Task: estimate the DFT (PBEsol) result for K2BaCdBiSb (I212121).
Answer: minimum optical phonon frequency ω_min at the Γ point (imaginary modes negative) 28.52 1/cm

Q: What does hybrid DFT (HSE06) give for Fr2Ga2Sb2O (C2/m)?
A: The computed electronic band gap is 0.81 eV.